Relaxed structures from a DFT study of the etch step CCl4(g) → CCl3 (near the surface, with no covalent bond to it) + Cl (on 1 Al), with the surface's Al-O formed, where the CCl3 is held as a cation (CCl4 breaking its C-Cl bond) on bare amorphous Al2O3

They can include metastable forms, forms that only their symmetry keeps from distorting, and reference structures, such as a clean host or a free molecule. Many lattices were held, and may come from another functional. Learned potentials proposed many of the starting structures, and made any amorphous part.

A slab (36 Al, 1 C, 4 Cl, 6 H and 57 O atoms), relaxed in r2SCAN+rVV10 with the first 52 atoms held:
104
Lattice="10.3634 0 0 -0.0736 10.699 0 0 0 27.5" pbc="T T F"
H 0.559 4.656 6
H 9.607 0.713 6.199
H 5.632 10.403 6.731
O 0.467 5.129 6.829
O 9.748 10.666 6.761
H 9.216 6.821 7.071
O 5.081 10.394 7.52
H 5.85 3.325 7.611
H 1.074 0.032 7.696
O 8.667 6.339 7.703
O 9.895 2.857 7.856
O 7.309 9.059 7.923
O 7.394 1.112 8.008
O 5.21 2.731 8.013
O 2.407 3.369 8.13
Al 9.449 4.684 8.081
Al 1.776 5.05 8.104
O 2.843 6.349 8.106
Al 8.641 10.293 8.097
O 1.708 0.529 8.281
Al 1.059 2.227 8.485
Al 5.694 1.061 8.626
O 7.882 4.029 8.639
O 9.609 8.793 8.656
Al 8.473 2.212 8.85
Al 5.698 9.097 8.78
Al 8.071 7.672 8.858
O 3.776 9.044 9.201
Al 3.864 3.176 9.336
O 0.419 4.942 9.326
O 9.387 0.712 9.424
Al 3.141 7.388 9.432
O 4.031 1.361 9.509
O 6.329 7.542 9.528
Al 2.936 10.63 9.5
O 5.972 10.427 9.972
Al 6.879 4.149 10.114
O 0.801 2.328 10.245
O 5.134 4.168 10.174
Al 10.305 8.272 10.16
O 1.593 7.613 10.329
O 9.011 7.104 10.36
O 7.605 2.534 10.503
O 2.728 4.054 10.619
Al 0.226 0.58 10.739
O 4.096 6.629 10.674
Al 0.954 4.024 10.781
O 1.936 10.629 10.955
O 7.274 5.504 11.122
Al 5.875 6.843 11.183
O 9.971 9.604 11.252
Al 4.009 4.947 11.604
Al 5.867 10.112 11.68
Al 8.935 6.026 11.763
Al 8.109 1.827 11.992
O 10.133 4.636 11.973
Al 1.875 7.186 12.056
O 9.784 1.348 12.175
O 6.264 8.398 12.164
O 7.276 0.341 12.416
O 0.15 7.335 12.523
O 2.471 5.625 12.623
O 5.213 5.937 12.642
O 4.395 10.549 12.587
O 4.553 3.46 12.717
Al 2.503 10.364 12.696
Al 10.101 8.999 12.895
O 2.594 8.511 12.962
O 2.286 1.438 13.32
O 7.562 2.72 13.467
O 8.534 5.857 13.492
Al 0.477 1.29 13.649
O 0.786 10.238 13.552
Al 3.464 2.598 13.844
Al 6.897 8.355 13.839
O 8.56 8.999 13.752
Al 5.903 3.247 13.878
Al 9.896 4.659 13.855
Al 7.885 10.613 14.031
O 0.045 2.953 14.118
Al 4.876 0.036 14.369
Al 2.399 5.374 14.389
Al 5.128 6.05 14.365
O 4.98 1.801 14.553
O 6.367 9.931 14.603
O 9.08 0.92 14.835
O 0.715 5.601 14.793
Al 2.738 8.35 14.787
Al 8.817 2.634 14.858
O 2.979 3.866 14.877
O 6.093 4.654 14.921
O 3.538 6.68 14.909
O 6.44 7.089 14.869
Al 7.722 5.734 15.138
O 3.535 9.844 15.065
O 8.698 4.24 15.388
Al 0.001 6.98 15.617
O 1.22 8.135 15.596
O 8.776 6.805 16.092
Cl 1.689 2.475 16.893
Cl 0.669 10.476 17.133
C 0.682 1.378 17.848
Cl 9.35 2.017 17.837
Cl 1.227 1.335 19.527

A slab (36 Al, 1 C, 4 Cl, 6 H and 57 O atoms), relaxed in r2SCAN+rVV10 with the first 52 atoms held:
104
Lattice="10.3634 0 0 -0.0736 10.699 0 0 0 27.5" pbc="T T F"
H 0.559 4.656 6
H 9.607 0.713 6.199
H 5.632 10.403 6.731
O 0.467 5.129 6.829
O 9.748 10.666 6.761
H 9.216 6.821 7.071
O 5.081 10.394 7.52
H 5.85 3.325 7.611
H 1.074 0.032 7.696
O 8.667 6.339 7.703
O 9.895 2.857 7.856
O 7.309 9.059 7.923
O 7.394 1.112 8.008
O 5.21 2.731 8.013
O 2.407 3.369 8.13
Al 9.449 4.684 8.081
Al 1.776 5.05 8.104
O 2.843 6.349 8.106
Al 8.641 10.293 8.097
O 1.708 0.529 8.281
Al 1.059 2.227 8.485
Al 5.694 1.061 8.626
O 7.882 4.029 8.639
O 9.609 8.793 8.656
Al 8.473 2.212 8.85
Al 5.698 9.097 8.78
Al 8.071 7.672 8.858
O 3.776 9.044 9.201
Al 3.864 3.176 9.336
O 0.419 4.942 9.326
O 9.387 0.712 9.424
Al 3.141 7.388 9.432
O 4.031 1.361 9.509
O 6.329 7.542 9.528
Al 2.936 10.63 9.5
O 5.972 10.427 9.972
Al 6.879 4.149 10.114
O 0.801 2.328 10.245
O 5.134 4.168 10.174
Al 10.305 8.272 10.16
O 1.593 7.613 10.329
O 9.011 7.104 10.36
O 7.605 2.534 10.503
O 2.728 4.054 10.619
Al 0.226 0.58 10.739
O 4.096 6.629 10.674
Al 0.954 4.024 10.781
O 1.936 10.629 10.955
O 7.274 5.504 11.122
Al 5.875 6.843 11.183
O 9.971 9.604 11.252
Al 4.009 4.947 11.604
Al 5.868 10.121 11.688
Al 8.931 6.014 11.761
Al 8.099 1.841 12.011
O 10.126 4.618 11.985
Al 1.887 7.187 12.055
O 9.779 1.367 12.15
O 6.264 8.402 12.157
O 7.278 0.342 12.432
O 0.172 7.348 12.54
O 2.476 5.615 12.614
O 5.213 5.948 12.633
O 4.383 10.54 12.606
Al 2.485 10.367 12.684
O 4.547 3.489 12.758
Al 10.089 9.005 12.886
O 2.626 8.501 12.969
O 2.239 1.435 13.31
O 7.543 2.703 13.492
O 8.532 5.895 13.483
O 0.801 10.215 13.547
Al 0.398 1.279 13.655
Al 3.434 2.582 13.803
Al 6.905 8.361 13.827
O 8.562 9.005 13.756
Al 9.857 4.612 13.881
Al 5.894 3.211 13.955
Al 7.891 10.63 14.065
O 0.004 2.927 14.213
Al 5.147 6.051 14.349
Al 4.872 0.018 14.392
Al 2.39 5.343 14.369
O 4.897 1.782 14.55
O 6.368 9.925 14.602
O 9.22 0.875 14.76
O 0.716 5.607 14.759
Al 2.776 8.313 14.772
O 2.89 3.804 14.893
O 6.086 4.666 14.931
O 3.54 6.634 14.905
O 6.438 7.103 14.866
Al 8.687 2.599 15.016
Al 7.734 5.762 15.132
O 3.565 9.796 15.132
O 8.739 4.304 15.356
Al -0.003 6.993 15.54
O 1.26 8.123 15.635
O 8.786 6.866 16.077
Cl 7.283 1.979 16.639
Cl 1.823 2.361 16.688
Cl 1.009 10.314 16.927
C 0.885 1.186 17.385
Cl 9.995 1.621 18.378

A slab (36 Al, 1 C, 4 Cl, 6 H and 57 O atoms), relaxed in r2SCAN+rVV10 with the first 52 atoms held:
104
Lattice="10.3634 0 0 -0.0736 10.699 0 0 0 27.5" pbc="T T F"
H 0.559 4.656 6
H 9.607 0.713 6.199
H 5.632 10.403 6.731
O 0.467 5.129 6.829
O 9.748 10.666 6.761
H 9.216 6.821 7.071
O 5.081 10.394 7.52
H 5.85 3.325 7.611
H 1.074 0.032 7.696
O 8.667 6.339 7.703
O 9.895 2.857 7.856
O 7.309 9.059 7.923
O 7.394 1.112 8.008
O 5.21 2.731 8.013
O 2.407 3.369 8.13
Al 9.449 4.684 8.081
Al 1.776 5.05 8.104
O 2.843 6.349 8.106
Al 8.641 10.293 8.097
O 1.708 0.529 8.281
Al 1.059 2.227 8.485
Al 5.694 1.061 8.626
O 7.882 4.029 8.639
O 9.609 8.793 8.656
Al 8.473 2.212 8.85
Al 5.698 9.097 8.78
Al 8.071 7.672 8.858
O 3.776 9.044 9.201
Al 3.864 3.176 9.336
O 0.419 4.942 9.326
O 9.387 0.712 9.424
Al 3.141 7.388 9.432
O 4.031 1.361 9.509
O 6.329 7.542 9.528
Al 2.936 10.63 9.5
O 5.972 10.427 9.972
Al 6.879 4.149 10.114
O 0.801 2.328 10.245
O 5.134 4.168 10.174
Al 10.305 8.272 10.16
O 1.593 7.613 10.329
O 9.011 7.104 10.36
O 7.605 2.534 10.503
O 2.728 4.054 10.619
Al 0.226 0.58 10.739
O 4.096 6.629 10.674
Al 0.954 4.024 10.781
O 1.936 10.629 10.955
O 7.274 5.504 11.122
Al 5.875 6.843 11.183
O 9.971 9.604 11.252
Al 4.009 4.947 11.604
Al 5.889 10.108 11.68
Al 8.945 6.032 11.777
Al 8.097 1.828 11.994
O 10.146 4.617 12.001
Al 1.839 7.179 12.053
O 6.292 8.392 12.147
O 9.78 1.368 12.178
O 7.255 0.365 12.471
O 0.114 7.347 12.505
O 2.457 5.627 12.623
O 5.209 5.945 12.643
O 4.398 10.536 12.552
O 4.578 3.478 12.695
Al 2.525 10.356 12.685
O 2.555 8.518 12.935
Al 10.095 9.024 12.925
O 2.347 1.485 13.217
O 7.581 2.795 13.411
Al 0.597 1.374 13.522
O 8.527 5.837 13.499
O 0.774 10.313 13.55
Al 3.503 2.623 13.818
Al 5.925 3.269 13.849
Al 6.91 8.341 13.824
O 8.548 9.055 13.779
Al 9.884 4.643 13.889
Al 7.797 10.627 14.133
O 0.008 2.883 14.188
Al 4.851 0.038 14.332
Al 2.387 5.381 14.392
Al 5.122 6.058 14.363
O 5.001 1.804 14.514
O 6.281 9.862 14.59
O 0.707 5.576 14.825
Al 2.698 8.366 14.755
Al 8.735 2.63 14.864
O 2.968 3.859 14.854
O 6.08 4.654 14.926
O 3.53 6.703 14.89
O 6.442 7.083 14.861
O 3.44 9.909 14.981
Al 7.719 5.737 15.139
O 8.687 0.969 15.174
O 8.694 4.238 15.41
O 1.172 8.144 15.508
Al 0.041 6.924 15.775
O 8.757 6.805 16.098
Cl 2.85 4.909 17.653
Cl 0.364 6.31 18.146
Cl 2.93 7.692 18.433
C 2.127 6.15 18.655
Cl 2.126 5.685 20.352

A slab (36 Al, 1 C, 4 Cl, 6 H and 57 O atoms), relaxed in r2SCAN+rVV10 with the first 52 atoms held:
104
Lattice="10.3634 0 0 -0.0736 10.699 0 0 0 27.5" pbc="T T F"
H 0.559 4.656 6
H 9.607 0.713 6.199
H 5.632 10.403 6.731
O 0.467 5.129 6.829
O 9.748 10.666 6.761
H 9.216 6.821 7.071
O 5.081 10.394 7.52
H 5.85 3.325 7.611
H 1.074 0.032 7.696
O 8.667 6.339 7.703
O 9.895 2.857 7.856
O 7.309 9.059 7.923
O 7.394 1.112 8.008
O 5.21 2.731 8.013
O 2.407 3.369 8.13
Al 9.449 4.684 8.081
Al 1.776 5.05 8.104
O 2.843 6.349 8.106
Al 8.641 10.293 8.097
O 1.708 0.529 8.281
Al 1.059 2.227 8.485
Al 5.694 1.061 8.626
O 7.882 4.029 8.639
O 9.609 8.793 8.656
Al 8.473 2.212 8.85
Al 5.698 9.097 8.78
Al 8.071 7.672 8.858
O 3.776 9.044 9.201
Al 3.864 3.176 9.336
O 0.419 4.942 9.326
O 9.387 0.712 9.424
Al 3.141 7.388 9.432
O 4.031 1.361 9.509
O 6.329 7.542 9.528
Al 2.936 10.63 9.5
O 5.972 10.427 9.972
Al 6.879 4.149 10.114
O 0.801 2.328 10.245
O 5.134 4.168 10.174
Al 10.305 8.272 10.16
O 1.593 7.613 10.329
O 9.011 7.104 10.36
O 7.605 2.534 10.503
O 2.728 4.054 10.619
Al 0.226 0.58 10.739
O 4.096 6.629 10.674
Al 0.954 4.024 10.781
O 1.936 10.629 10.955
O 7.274 5.504 11.122
Al 5.875 6.843 11.183
O 9.971 9.604 11.252
Al 4.009 4.947 11.604
Al 5.865 10.114 11.679
Al 8.939 6.024 11.766
Al 8.11 1.829 11.991
O 10.132 4.626 11.98
Al 1.882 7.186 12.056
O 9.787 1.363 12.164
O 6.258 8.397 12.16
O 7.285 0.337 12.406
O 0.152 7.329 12.518
O 2.473 5.623 12.625
O 5.216 5.934 12.643
O 4.393 10.555 12.585
O 4.541 3.461 12.721
Al 2.496 10.371 12.692
Al 10.107 8.993 12.892
O 2.6 8.515 12.959
O 2.271 1.438 13.328
O 7.55 2.708 13.474
O 8.536 5.854 13.497
O 0.788 10.234 13.54
Al 0.449 1.284 13.654
O 8.561 8.983 13.743
Al 6.892 8.351 13.831
Al 3.445 2.603 13.853
Al 5.891 3.245 13.874
Al 9.895 4.645 13.867
Al 7.899 10.604 14.014
O 0.034 2.946 14.157
Al 4.877 0.038 14.363
Al 2.393 5.368 14.395
Al 5.124 6.047 14.366
O 4.969 1.804 14.555
O 6.372 9.934 14.584
O 9.137 0.906 14.773
O 0.707 5.61 14.79
Al 2.736 8.355 14.785
Al 8.778 2.622 14.879
O 2.954 3.858 14.891
O 6.092 4.649 14.924
O 3.535 6.678 14.909
O 6.437 7.088 14.868
Al 7.725 5.737 15.137
O 3.552 9.837 15.076
O 8.704 4.246 15.397
Al -0.003 7.001 15.589
O 1.211 8.155 15.575
O 8.77 6.838 16.091
Cl 7.172 1.755 16.975
Cl 8.356 9.816 17.328
Cl 9.98 1.544 17.74
C 8.404 0.766 17.919
Cl 7.899 0.807 19.601

A slab (36 Al, 1 C, 4 Cl, 6 H and 57 O atoms), relaxed in r2SCAN+rVV10 with the first 52 atoms held:
104
Lattice="10.3634 0 0 -0.0736 10.699 0 0 0 27.5" pbc="T T F"
H 0.559 4.656 6
H 9.607 0.713 6.199
H 5.632 10.403 6.731
O 0.467 5.129 6.829
O 9.748 10.666 6.761
H 9.216 6.821 7.071
O 5.081 10.394 7.52
H 5.85 3.325 7.611
H 1.074 0.032 7.696
O 8.667 6.339 7.703
O 9.895 2.857 7.856
O 7.309 9.059 7.923
O 7.394 1.112 8.008
O 5.21 2.731 8.013
O 2.407 3.369 8.13
Al 9.449 4.684 8.081
Al 1.776 5.05 8.104
O 2.843 6.349 8.106
Al 8.641 10.293 8.097
O 1.708 0.529 8.281
Al 1.059 2.227 8.485
Al 5.694 1.061 8.626
O 7.882 4.029 8.639
O 9.609 8.793 8.656
Al 8.473 2.212 8.85
Al 5.698 9.097 8.78
Al 8.071 7.672 8.858
O 3.776 9.044 9.201
Al 3.864 3.176 9.336
O 0.419 4.942 9.326
O 9.387 0.712 9.424
Al 3.141 7.388 9.432
O 4.031 1.361 9.509
O 6.329 7.542 9.528
Al 2.936 10.63 9.5
O 5.972 10.427 9.972
Al 6.879 4.149 10.114
O 0.801 2.328 10.245
O 5.134 4.168 10.174
Al 10.305 8.272 10.16
O 1.593 7.613 10.329
O 9.011 7.104 10.36
O 7.605 2.534 10.503
O 2.728 4.054 10.619
Al 0.226 0.58 10.739
O 4.096 6.629 10.674
Al 0.954 4.024 10.781
O 1.936 10.629 10.955
O 7.274 5.504 11.122
Al 5.875 6.843 11.183
O 9.971 9.604 11.252
Al 4.009 4.947 11.604
Al 5.888 10.107 11.679
Al 8.944 6.033 11.775
Al 8.096 1.825 11.993
O 10.145 4.618 11.998
Al 1.837 7.177 12.054
O 6.291 8.392 12.147
O 9.78 1.367 12.177
O 7.255 0.362 12.47
O 0.113 7.348 12.504
O 2.46 5.627 12.621
O 5.208 5.948 12.646
O 4.397 10.534 12.55
O 4.573 3.482 12.702
Al 2.524 10.352 12.692
O 2.549 8.511 12.945
Al 10.091 9.023 12.923
O 2.345 1.48 13.223
O 7.578 2.79 13.411
Al 0.593 1.369 13.524
O 8.524 5.838 13.494
O 0.771 10.308 13.553
Al 3.497 2.625 13.824
Al 6.908 8.342 13.825
O 8.546 9.054 13.778
Al 5.923 3.27 13.853
Al 9.885 4.647 13.884
Al 7.798 10.627 14.132
O 0.013 2.886 14.185
Al 4.85 0.04 14.33
Al 2.39 5.377 14.388
Al 5.125 6.058 14.368
O 4.998 1.805 14.515
O 6.282 9.866 14.592
O 0.709 5.59 14.806
Al 2.696 8.364 14.766
Al 8.739 2.63 14.856
O 2.948 3.853 14.861
O 6.085 4.654 14.927
O 3.528 6.695 14.904
O 6.444 7.085 14.865
O 3.434 9.911 14.971
Al 7.727 5.743 15.137
O 8.708 0.967 15.162
O 8.698 4.237 15.401
O 1.185 8.148 15.56
Al 0.053 6.914 15.794
O 8.772 6.795 16.1
Cl 1.026 3.486 17.485
Cl 1.083 6.348 17.994
C 0.499 4.699 18.621
Cl 9.13 4.737 18.793
Cl 1.283 4.481 20.185
